Calculations on the aqueous cleavage of the Si-O bond of Si(OH)F2-OSi(OH)3 (a cluster model of SiO2) by OH⁻ with N(CH3)4⁺ (3 further explicit waters, etchant at 1 mol/L, its parts already together, associative path) with B3LYP-D4/C-PCM (remark: this method missed its lab check) yield a Gibbs energy rise at 25 °C (between the two points that set ωB97M-V's barrier) of 61.8 kJ/mol. Calculations on a Si vacancy defect near the (001) Si/Si2N2O interface (7.8 Å into the Si from interface 1, at a site bonded to 4 Si) with HSE06 (remark: one site in one model) yield a net spin moment (charge state -2) of 0.00 μB and a shortest distance across the vacancy, Si-Si (charge state -2) of 2.61 Å.